DFT results

CaCdMg4Cu4 in P-1; GGA-PBEsol; volume per atom: 18.7 Å3/atom
intermetallic UOsGa5 in P4/mmm, tetragonal; r²SCAN; volume per atom: 18.2 Å3/atom